Computed values

Compound, Case, Functional, Remark, Result
bond scission in SiH3SiH2* to give SiH3* and SiH2* on Si-terminated Mo3Si(110) with a pre-existing O adlayer of 5.9 atoms per nm², simulation cell of 1.35 nm² in the surface plane, harmonic transition-state theory on optB88-vdW//rev-vdW-DF2, "the same calculation in rev-vdW-DF2 missed its lab check on clean surfaces' barriers; the layer rearranges into a higher form than its reference, and a lower one may exist", "log10 of the reverse rate coefficient in s⁻¹ per surface site at 300 °C, for unit coverages of the reacting species 7.1"
the reaction cyclo[C(CH3)(SiI3)CHCHCHCH]* → (MeCp)* + SiI3* on Si-terminated ZrSi2(021) (axes c < a < b), -, harmonic transition-state theory on RPBE//rev-vdW-DF2, -, "log10 of the reverse rate coefficient in s⁻¹ per surface site at 300 °C, for unit coverages of the reacting species -5.0; base-10 logarithm of the reactive sticking coefficient at 300 °C -18.6"
"transfer of one hydrogen atom from AlH(CH3)2* to the surface, leaving Al(CH3)2*, on Al/Ir-terminated IrAl(110) with Ir preadsorbed at an areal density of 15.6 nm⁻²", simulation cell of 1.02 nm² in the surface plane, harmonic transition-state theory on r2SCAN+rVV10//rev-vdW-DF2, the same calculation in rev-vdW-DF2 missed its lab check on clean surfaces' barriers; an adsorbed state may be short-lived, "log10 of the reverse rate coefficient in s⁻¹ per surface site at 300 °C, for unit coverages of the reacting species 7.9"
"splitting of surface-bound WCl into surface-bound W and Cl on (112)-oriented, Si-terminated tetragonal WSi2 predosed with oxygen to a surface density of 14.5 atoms/nm²", simulation cell of 1.24 nm² in the surface plane, harmonic transition-state theory on rev-vdW-DF2, "this method missed its lab check on clean surfaces' barriers; the surface itself rearranges; the layer rearranges into a higher form than its reference, and a lower one may exist; an adsorbed state may be short-lived; the layer has a lower arrangement that the search missed; the barrier may be too high, as the path starts above the reactants' lowest state; may include a further rebuilding of the surface; no saddle, and the path may rise further", "log10 of the reverse rate coefficient in s⁻¹ per surface site at 300 °C, for unit coverages of the reacting species -4.5"
the reaction Rh(CH2CHCHCH2)(Cp)* + O* → Rh(Cp)* + CH2CHCH(CH2)O* on Rh(100), -, harmonic transition-state theory on RPBE//rev-vdW-DF2, "the saddle is only one stage's, and another may be higher; a lower path, on which other bonds change too, may exist; DFT didn't follow the whole path", "log10 of the reverse rate coefficient in s⁻¹ per surface site at 300 °C, for unit coverages of the reacting species -10.6"
dissociation step O2(a) → 2 O(a) over Ru(0001) with an adlayer of 2.9 PF3 per nm², simulation cell of 1.02 nm² in the surface plane, harmonic transition-state theory on RPBE//rev-vdW-DF2, the saddle is mainly another motion than the bond's breaking, "log10 of the reverse rate coefficient in s⁻¹ per surface site at 300 °C, for unit coverages of the reacting species -18.4"
O3* → O2* + O* on Ir(111) with 2.5 Me-amd per nm², "1.61 nm² cell, Me-amd: N,N'-dimethylacetamidinate", harmonic transition-state theory on RPBE//rev-vdW-DF2, "an adsorbed state may be short-lived; no saddle was found on the path; may be too fast, as any rise to the separated fragments isn't counted", "log10 of the reverse rate coefficient in s⁻¹ per surface site at 300 °C, for unit coverages of the reacting species -4.8"
the reaction Si3H8* → SiH3SiH2* + SiH3* on Co/Si-terminated CoSi(100) precovered with 3.4 CH2CHCH2 per nm², 1.17 nm² cell, harmonic transition-state theory on r2SCAN+rVV10//rev-vdW-DF2, "the same calculation in rev-vdW-DF2 missed its lab check on clean surfaces' barriers; the layer rearranges into a higher form than its reference, and a lower one may exist; the barrier may be far too high, as the path may not begin at the reactant's lowest pose; a lower path, on which other bonds change too, may exist; the slab's lower magnetic state isn't used", "log10 of the reverse rate coefficient in s⁻¹ per surface site at 300 °C, for unit coverages of the reacting species -17.0"
reaction CH4* → CH3* + H* on Si-terminated IrSi(011) (axes b < a < c) precovered with 10.2 F per nm², simulation cell of 1.57 nm² in the surface plane, harmonic transition-state theory on optB88-vdW//rev-vdW-DF2, "the same calculation in rev-vdW-DF2 missed its lab check on clean surfaces' barriers; the surface itself rearranges; the layer rearranges into a lower form than its reference; an adsorbed state may be short-lived; the layer has a lower arrangement that the search missed; the search may have missed a lower arrangement of the layer; may include a further rebuilding of the surface; the products may have a lower form, or attract; may be too fast, as any rise to the separated fragments isn't counted; a reactant or product has no intact minimum", "log10 of the reverse rate coefficient in s⁻¹ per surface site at 300 °C, for unit coverages of the reacting species 10.4"
reaction MoCp(CO)2(NO)* → Mo(cyclo[CCHCHCHCH])(CO)2(NO)* + H* on Mo(321), -, harmonic transition-state theory on RPBE//rev-vdW-DF2, "an adsorbate's ring lies on the surface, and has nearly left its metal; it probably has a faster way to split", "log10 of the reverse rate coefficient in s⁻¹ per surface site at 300 °C, for unit coverages of the reacting species -2.7"
surface reaction WF6(ads) + Si(CH3)3(ads) → WF5(ads) + SiF(CH3)3(ads) on W(110), -, harmonic transition-state theory on RPBE//rev-vdW-DF2, "the path may rise further; a lower path, on which other bonds change too, may exist; only an estimate, as no saddle converged; further bonds break past the saddle", "log10 of the reverse rate coefficient in s⁻¹ per surface site at 300 °C, for unit coverages of the reacting species -8.5"
the reaction SiH4* → SiH3* + H* on Si-terminated tetragonal MoSi2(112) precovered with 16.9 F per nm², 1.24 nm² cell, harmonic transition-state theory on rev-vdW-DF2, "this method missed its lab check on clean surfaces' barriers; the surface itself rearranges; the layer rearranges into a higher form than its reference, and a lower one may exist; the layer has a lower arrangement that the search missed; may include a further rebuilding of the surface", "log10 of the reverse rate coefficient in s⁻¹ per surface site at 300 °C, for unit coverages of the reacting species 4.1"
reaction Co(CH3C(O)CC(CH3)O)(acac)2* → Co(acac)2* + CH3C(O)CC(CH3)O* on Co/Si-terminated CoSi2(110), acac: acetylacetonate, harmonic transition-state theory on r2SCAN+rVV10//rev-vdW-DF2, "the same calculation in rev-vdW-DF2 missed its lab check on barriers; the surface itself rearranges; the barrier may be too low, as DFT didn't follow the whole path; the saddle is mainly another motion than the bond's breaking", "log10 of the reverse rate coefficient in s⁻¹ per surface site at 300 °C, for unit coverages of the reacting species 7.5"
SiH3CH3(a) → CH3(a) + SiH3(a) on Si-terminated TaSi2(10-12) with 3.9 adsorbed N(CH3)2 per nm², simulation cell of 1.53 nm² in the surface plane, harmonic transition-state theory on RPBE//rev-vdW-DF2, "the surface itself rearranges; the layer rearranges into a higher form than its reference, and a lower one may exist; only an estimate, as no saddle converged", "log10 of the reverse rate coefficient in s⁻¹ per surface site at 300 °C, for unit coverages of the reacting species -9.2"
"TiBr4* + H* → TiBr3* + HBr* reaction on the (131) facet of C54-phase TiSi2 (Si/Ti-terminated, a < b < c)", -, harmonic transition-state theory on rev-vdW-DF2, "this method missed its lab check on barriers; the path's real top is probably higher; probably too high; only an estimate, as no saddle converged", "log10 of the reverse rate coefficient in s⁻¹ per surface site at 300 °C, for unit coverages of the reacting species 9.1"
SiH2I2* → SiHI2* + H* over Ni-terminated δ-Ni2Si(100) (axes b < a < c) in the presence of 5.7 I per nm², simulation cell of 1.05 nm² in the surface plane, harmonic transition-state theory on RPBE//rev-vdW-DF2, -, "log10 of the reverse rate coefficient in s⁻¹ per surface site at 300 °C, for unit coverages of the reacting species 9.3; log10 of the reactive sticking coefficient at 300 °C, neglecting site blocking by the layer -14.0"
"AlH(CH3)2(ads) → AlH(CH3)(ads) + CH3(ads) on CoAl(110) (Al/Co termination, Al precoverage 14.3 nm⁻²)", simulation cell of 0.91 nm² in the surface plane, harmonic transition-state theory on optB88-vdW//rev-vdW-DF2, the same calculation in rev-vdW-DF2 missed its lab check on clean surfaces' barriers, "log10 of the reverse rate coefficient in s⁻¹ per surface site at 300 °C, for unit coverages of the reacting species 8.2; base-10 logarithm of the reactive sticking coefficient at 300 °C 0.0"
the reaction MoCl4* + Si* → MoCl3* + SiCl* on Si-terminated Mo5Si3(110), -, harmonic transition-state theory on RPBE//rev-vdW-DF2, "the barrier may be far too high, as the path may not begin at the reactant's lowest pose; the path may not begin at the reactant's pose", "log10 of the reverse rate coefficient in s⁻¹ per surface site at 300 °C, for unit coverages of the reacting species -5.4"
the reaction Cu(hfac)(cod)* → Cu(cod)* + hfac* on Al/Cu-terminated θ-CuAl2(101), "cod: 1,5-cyclooctadiene, hfac: hexafluoroacetylacetonate", harmonic transition-state theory on RPBE//rev-vdW-DF2, the surface itself rearranges; it probably has a faster way to split, "log10 of the reverse rate coefficient in s⁻¹ per surface site at 300 °C, for unit coverages of the reacting species 11.3"
dissociation of SiClI3* into SiClI2* and I* on the Si-terminated HfSi(210) surface (lattice parameters b < c < a), -, harmonic transition-state theory on rev-vdW-DF2, this method missed its lab check on barriers; it probably has a faster way to split, "log10 of the reverse rate coefficient in s⁻¹ per surface site at 300 °C, for unit coverages of the reacting species 7.0; base-10 logarithm of the reactive sticking coefficient at 300 °C 0.0"
reaction NH* + O* → OH* + N* on Sc/Si-terminated ScSi(010) (axes c < a < b), -, harmonic transition-state theory on RPBE//rev-vdW-DF2, -, "log10 of the reverse rate coefficient in s⁻¹ per surface site at 300 °C, for unit coverages of the reacting species 12.2"
elementary step HI* + O* → OH* + I* on Ti5Si3(0001) with mixed Si/Ti termination, -, harmonic transition-state theory on RPBE//rev-vdW-DF2, "the program warned about an electronic state; the barrier may be far too high, as the path may not begin at the reactant's lowest pose", "log10 of the reverse rate coefficient in s⁻¹ per surface site at 300 °C, for unit coverages of the reacting species 0.7"
the reaction SiHCl3* → SiHCl2* + Cl* on Ru/Si-terminated CsCl-type RuSi(110) precovered with 6.2 CO per nm², 0.97 nm² cell, harmonic transition-state theory on optB88-vdW//rev-vdW-DF2, the same calculation in rev-vdW-DF2 missed its lab check on clean surfaces' barriers; the surface itself rearranges; DFT didn't follow the whole path, "log10 of the reverse rate coefficient in s⁻¹ per surface site at 300 °C, for unit coverages of the reacting species -5.2"
SiH3CH3(a) → CH3(a) + SiH3(a) on Si-terminated NbSi2(10-12) with 3.9 adsorbed N(CH3)2 per nm², simulation cell of 1.53 nm² in the surface plane, harmonic transition-state theory on optB88-vdW//rev-vdW-DF2, "the same calculation in rev-vdW-DF2 missed its lab check on clean surfaces' barriers; the surface itself rearranges; the layer rearranges into a higher form than its reference, and a lower one may exist", "log10 of the reverse rate coefficient in s⁻¹ per surface site at 300 °C, for unit coverages of the reacting species -7.3; log10 of the reactive sticking coefficient at 300 °C, neglecting site blocking by the layer -21.9"
"OH* → H* + O*, NiSi(111), Ni/Si-terminated, 13.0 O·nm⁻² pre-adsorbed", simulation cell of 1.16 nm² in the surface plane, harmonic transition-state theory on r2SCAN+rVV10//rev-vdW-DF2, "the same calculation in rev-vdW-DF2 missed its lab check on clean surfaces' barriers; the surface itself rearranges; the layer rearranges into a lower form than its reference; an adsorbed state may be short-lived; the layer has a lower arrangement that the search missed; may include a further rebuilding of the surface; may be too fast, as any rise to the separated fragments isn't counted", "log10 of the reverse rate coefficient in s⁻¹ per surface site at 300 °C, for unit coverages of the reacting species 3.5"
Ta(CH3)3(NH2)Cl2* dissociation to Ta(CH3)3(NH)Cl2* + H* over ε-TaN(10-11) with N termination, -, harmonic transition-state theory on r2SCAN+rVV10//rev-vdW-DF2, the same calculation in rev-vdW-DF2 missed its lab check on barriers, "log10 of the reverse rate coefficient in s⁻¹ per surface site at 300 °C, for unit coverages of the reacting species -17.9"
bond scission in Mo(HBr)(NH)Br* to give Mo(NH)Br* and HBr* on a β-Mo2N(001) slab terminated by Mo and N atoms, -, harmonic transition-state theory on r2SCAN+rVV10//rev-vdW-DF2, the same calculation in rev-vdW-DF2 missed its lab check on barriers, "log10 of the reverse rate coefficient in s⁻¹ per surface site at 300 °C, for unit coverages of the reacting species 5.3"